First-principles data

[PBEsol on rescaled r2SCAN geometries] cubic molybdenum (#229), H-O interstitial pair, 108-site supercell (remark: not checked against measurements): binding energy of the lowest-energy configuration found (positive = attractive) = 0.207 eV